First-principles data

Si2AsNO (space group No. 4) by LAK -> formation enthalpy -1.11 eV atom⁻¹
Al3BNP3 (space group Cm) by PBEsol -> formation enthalpy -0.42 eV atom⁻¹
Au4Sn2Bi3 (space group No. 12) by r2SCAN -> formation enthalpy -0.02 eV atom⁻¹
Sn4SeS4 (space group No. 87) by PBEsol -> formation enthalpy -0.42 eV atom⁻¹
MgIn2Ga (space group No. 119) by r2SCAN -> formation enthalpy -0.02 eV atom⁻¹
Hf6NiGa2 (space group No. 189) by r2SCAN -> formation enthalpy -0.43 eV atom⁻¹
Ga2Al4P3Sb3 (space group No. 115) by LDA (remark: doubtful: it includes the strain energy of another functional's geometry) -> formation enthalpy -0.26 eV atom⁻¹
YNiSiN (space group No. 129) by MACE-MPA-0 (machine-learned potential) -> formation enthalpy -1.14 eV atom⁻¹